{"compound": "Pca2_1 ZrO2 (001) slab in vacuum (4 cation layers)", "system": "spontaneous polarization along c, positive termination takes up 1 OH⁻ and negative termination 1 H⁺, both per 27 Å²", "method": "one-shot HSE06 on r2SCAN+rVV10 orbitals and geometries", "remark": "this method missed its lab check; sensitive to the arrangement of H; the k-mesh can miss a band edge", "ionisation energy (from the bulk band edge, polarization's positive face) [eV]": 7.63, "ionisation energy (from the bulk band edge, polarization's negative face) [eV]": 7.69}